CaO6Sn2Sr (Imm2) by PBEsol (remark: doubtful: it includes the strain energy of another functional's geometry) => heat of formation -2.3 eV atom⁻¹
ordered Sn0.125Ge0.875 (P3m1) by rSCAN (remark: doubtful: it includes the strain energy of another functional's geometry) => heat of formation 0.0 eV atom⁻¹